Q: What does PET-OMAD-S (machine-learned potential) give for PbTiN2 [P4/nmm] (-1.2% biaxial strain in the (100) plane)?
A: The strain energy Es is 2.373 meV/atom and the half-trace of the in-plane stress tensor (compression negative) is -2.297 GPa.

Q: What does PET-MAD-S 1.6 (machine-learned potential) give for Mn₂FeNi [P4/mmm] (ε_biax = +1% in the (100) plane)?
A: The strain energy Es is 2.254 meV/atom and the half-trace of the in-plane stress tensor (compression negative) is 3.453 GPa.

Q: What does MACE-MPA-0 (machine-learned potential) give for BaSrSb4O12 [P2/m] (+2.25% uniaxial strain along [100])?
A: The strain energy Es is 3.858 meV/atom and the uniaxial stress σ (positive in tension) is 3.547 GPa.

Q: What does Stillinger-Weber (force field) give for Cd3Hg2S3Se2 [R3m] (-0.5% biaxial strain in the (0001) plane)?
A: The strain energy Es is 0.480 meV/atom and the half-trace of the in-plane stress tensor (compression negative) is -0.588 GPa.

Q: What does LDA give for orthorhombic perovskite MgGeO₃ (ε_biax = +1% in the (001) plane)?
A: The strain energy Es is 2.508 meV/atom and the half-trace of the in-plane stress tensor (compression negative) is 4.389 GPa.

Q: What does SevenNet-l3i5+D3(BJ) (machine-learned potential) give for a sheet of ZrSSe (+0.5% biaxial strain in its plane)?
A: The strain energy Es is 0.494 meV/atom and the mean in-plane 2D stress (positive = tensile) is 0.395 N/m.

Task: estimate the PBEsol result for CsTlF3 [Fm-3m] (-0.8% biaxial strain in the (110) plane).
Answer: strain energy Es 0.352 meV/atom and half-trace of the in-plane stress tensor (compression negative) -0.411 GPa

Task: estimate the PW91 result for chalcopyrite CuGaTe₂ (ε_biax = -0.8% in the (001) plane).
Answer: strain energy Es 0.768 meV/atom and half-trace of the in-plane stress tensor (compression negative) -0.530 GPa

Task: estimate the SevenNet-0 (machine-learned potential) result for szomolnokite (H₂FeSO₅) (+0.75% [100]/[010] shear strain) (remark: not the ground state).
Answer: strain energy Es 0.044 meV/atom and shearing stress 0.180 GPa

Task: estimate the PBE result for HgSnCO [R3m] (+3.6% [1-100]/[0001] shear strain).
Answer: strain energy Es 2.224 meV/atom and shearing stress 1.071 GPa

Q: What does EAM (force field) give for L12 Pt₃Ag [Pm-3m] (ε_biax = +1% in the (110) plane)?
A: The strain energy Es is 2.943 meV/atom and the half-trace of the in-plane stress tensor (compression negative) is 3.074 GPa.

Q: What does GFN1-xTB (tight binding) give for ordered Al₀.₅Ga₀.₅As [P-4m2] (ε_biax = +0.8% in the (001) plane)?
A: The strain energy Es is 0.694 meV/atom and the half-trace of the in-plane stress tensor (compression negative) is 0.598 GPa.

Task: estimate the SevenNet-0 (machine-learned potential) result for Co₃NiC₂ [Pm] (ε_biax = +2.4% in the (001) plane).
Answer: strain energy Es 7.083 meV/atom and half-trace of the in-plane stress tensor (compression negative) 5.025 GPa

Q: What does PET-OMat-S (machine-learned potential) give for SnSi3Ge4 [Pmm2] (+2% biaxial strain in the (001) plane)?
A: The strain energy Es is 6.378 meV/atom and the half-trace of the in-plane stress tensor (compression negative) is 2.106 GPa.

Q: What does r2SCAN give for ordered InP₀.₅As₀.₅ [Pmn2₁] (+1.5% [010]/[001] shear strain)?
A: The strain energy Es is 0.492 meV/atom and the shearing stress is 0.387 GPa.

Task: estimate the PBEsol result for RbKSn₂O₃ [R-3m] (ε_biax = -1% in the (0001) plane).
Answer: strain energy Es 1.759 meV/atom and half-trace of the in-plane stress tensor (compression negative) -1.108 GPa

Q: What does PBEsol give for tetragonal SrTiO₃ (+1.5% uniaxial deformation along [001])?
A: The strain energy Es is 2.053 meV/atom and the uniaxial stress σ (positive in tension) is 3.833 GPa.

Task: estimate the GFN1-xTB (tight binding) result for SiGe [I-4m2] (-1.6% biaxial strain in the (001) plane).
Answer: strain energy Es 4.626 meV/atom and half-trace of the in-plane stress tensor (compression negative) -2.038 GPa

Q: What does r2SCAN give for YSc4N5 [C2/m] (+2% biaxial strain in the (001) plane)?
A: The strain energy Es is 12.03 meV/atom and the half-trace of the in-plane stress tensor (compression negative) is 8.024 GPa.

Task: estimate the PET-OMat-S (machine-learned potential) result for CoPtPdNi [Pm] (ε_biax = +0.5% in the (001) plane).
Answer: strain energy Es 0.475 meV/atom and half-trace of the in-plane stress tensor (compression negative) 1.129 GPa

Q: What does PET-MAD-S 1.6 (machine-learned potential) give for RuCuAl4 [P21/m] (-1.5% uniaxial strain along [001])?
A: The strain energy Es is 1.710 meV/atom and the uniaxial stress σ (positive in tension) is -2.103 GPa.

Task: estimate the r2SCAN result for CaCu5-type YCu5 [P6/mmm] (-1% biaxial strain in the (0001) plane).
Answer: strain energy Es 2.290 meV/atom and half-trace of the in-plane stress tensor (compression negative) -2.045 GPa

Task: estimate the PET-OMAD-S (machine-learned potential) result for ordered W₀.₅Mo₀.₅N [P-3m1] (uniaxial ε_[1-100] = +3%, ε⊥ = 0).
Answer: strain energy Es 14.07 meV/atom and uniaxial stress σ (positive in tension) 14.83 GPa

Task: estimate the PET-MAD-S 1.6+D3(BJ) (machine-learned potential) result for WMo3S7Se [P3m1] (-1.5% uniaxial strain along [1-100]).
Answer: strain energy Es 2.468 meV/atom and uniaxial stress σ (positive in tension) -3.100 GPa